When Co₆MoTa in Amm2, #38 is calculated with PBE, the lattice constant a is 4.117 Å, the lattice constant b is 5.133 Å, the lattice constant c is 8.890 Å, the density is 11.15 g/cm³, the mean distance to the nearest neighbour is 2.489 Å and the mean distance from Mo to its 12 nearest neighbours is 2.564 Å.
As measured, CdS (F-43m) has a = 5.83 Å (cF8) and a density of 4.82 g/cm³ (cubic). When hawleyite (CdS) is calculated with PBEsol, the lattice constant a is 5.824 Å, the density is 4.857 g/cm³, the mean distance to the nearest neighbour is 2.522 Å and the shortest distance between two atoms is 2.522 Å.
When the point defect Na_{Ba} in BaO₆SnSrTi in F4̄3m, #216 (1 of 4 replaced) is calculated with LDA, the lattice constant a is 7.919 Å, the mean distance from the doped site to its 12 nearest neighbours is 2.808 Å and the change in volume per atom is -1.039 %.
When PdPtTe₂ in P3̄m1, #164 is calculated with PBEsol, the lattice constant a is 4.183 Å, the lattice constant c is 5.599 Å, the density is 10.89 g/cm³, the mean distance to the nearest neighbour is 2.779 Å and the shortest distance between two atoms is 2.772 Å.
We ran PBE on Ta3Co8Al in C2/m and found that its lattice constant a is 8.810 Å, its lattice constant b is 5.344 Å, its lattice constant c is 6.790 Å, its density is 11.70 g/cm³, its mean distance to the nearest neighbour is 2.481 Å and its β of the conventional cell is 112.4 °.
When ordered Rb₁.₅K₁.₅AuO in P4̄m2, #115 is calculated with PBE, the lattice constant a is 5.480 Å and the lattice constant c is 10.93 Å.
We ran PBEsol on In substituting for Ga (site 4 of 4) in Ga4Al2PAs5 in P3m1 (1 in 12) and found that its lattice constant a is 3.984 Å, its lattice constant c is 19.72 Å, its mean distance from the doped site to its 4 nearest neighbours is 2.593 Å and its change in volume per atom is 1.257 %.
We ran PBE on ordered In₀.₅Al₀.₅As in Ima2, #46 and found that its lattice constant a is 8.415 Å, its lattice constant b is 8.420 Å and its lattice constant c is 11.90 Å.
We ran PBEsol on the point defect Se_{As} (site 1 of 3) in AlAs₂B in I2₁2₁2₁, #24 (1 of 16 replaced) and found that its lattice constant a is 5.282 Å, its lattice constant b is 5.401 Å, its lattice constant c is 20.00 Å, its mean distance from the doped site to its 2 nearest neighbours is 2.244 Å and its change in volume per atom is -0.111 %.
We ran PBEsol on Ti2MoAl in Fm-3m and found that its lattice constant a is 6.287 Å, its density is 5.846 g/cm³, its mean distance to the nearest neighbour is 2.722 Å and its shortest distance between two atoms is 2.722 Å.
We ran LDA on Se substituting for Sb (site 3 of 5) in Ga3Al3AsSb5 in P1 (1 in 10) and found that its lattice constant a is 4.267 Å, its lattice constant b is 7.325 Å, its lattice constant c is 11.16 Å, its mean distance from the doped site to its 4 nearest neighbours is 2.581 Å and its change in volume per atom is -0.891 %.
We ran PBEsol on the point defect Ge_{Bi} (site 1 of 2) in AlBi₂O₆Sc in R3, #146 (1 of 6 replaced) and found that its lattice constant a is 5.489 Å, its lattice constant c is 13.90 Å, its mean distance from the doped site to its 6 nearest neighbours is 2.191 Å and its change in volume per atom is -1.161 %.
When zincblende Si₀.₅Ge₀.₅ is calculated with PBEsol, the lattice constant a is 5.538 Å, the density is 3.939 g/cm³, the mean distance to the nearest neighbour is 2.398 Å and the shortest distance between two atoms other than H is 2.398 Å.
When ordered BaZr₀.₅Ti₀.₅O₃ in Fm3̄m, #225 is calculated with r2SCAN, the lattice constant a is 8.191 Å.
Experiment gives KLuS2 (R-3m) a = 3.947, c = 21.79 Å (α-NaFeO2 type, X-ray diffraction). When KLuS₂ in R3̄m, #166 is calculated with r2SCAN, the lattice constant a is 3.956 Å, the lattice constant c is 21.91 Å, the density is 4.668 g/cm³, the mean distance to the nearest neighbour is 2.824 Å and the shortest distance between two atoms is 2.709 Å.
When AsFeOsSb₃ in Pm, #6 is calculated with PBEsol, the lattice constant a is 5.740 Å, the lattice constant b is 3.119 Å, the lattice constant c is 6.432 Å and the β of the conventional cell is 91.14 °.